Crystal  Space group  System  Method  Remark  Surface energy per unit area [J m-2]
(11-20)-oriented rhombohedral In3Ga2As4Sb surface  R3m  film thickness 4.2 Å  DFT (PBEsol)  -  0.41
(11-20)-oriented trigonal CsPbTlBr6 surface  P312  film thickness 15.1 Å  vdW-DF2  doubtful: it includes the strain energy of another functional's geometry  0.11
(10-10)-oriented D019 Ti3In surface  -  film thickness 5.1 Å  DFT (PBEsol)  -  1.75
(110)-oriented cubic RuSn surface  Pm-3m  film thickness 18.1 Å  vdW-DF3-opt1  doubtful: it includes the strain energy of another functional's geometry  1.21
Pt4In  I4/m  (100) surface, 9.4 Å film  r2SCAN+SOC  doubtful: it includes the strain energy of another functional's geometry  1.68
Zr6PdIn  I4/mmm  (100) surface, 6.6 Å film  DFT (PBEsol)  -  1.71
(010)-oriented orthorhombic SrRh2Ga2 surface  Fddd  film thickness 10.5 Å  PET-OMat-S (machine-learned potential)  -  1.14
(11-20)-oriented rhombohedral Ta4Mo3 surface  R3m  film thickness 4.5 Å  SevenNet-0 (machine-learned potential)  -  2.35